First-principles data

h-boron nitride in No. 194, complex formed by substitutional C on the N site and substitutional C on the N site, at the measured lattice, charge +1, spin 1/2, about C2v symmetry, nucleus: N with 3 B at 1.42 to 1.46 Å, 2.56 Å from the atom with the most spin
functional: r²SCAN on HSE06 geometries
remark: in a test radical the isotropic part was over 25% off the all-electron value
¹⁴N isotropic hyperfine coupling constant: 7.45 MHz
dipolar hyperfine coupling T of ¹⁴N (A∥ = A_iso + 2T): 6.48 MHz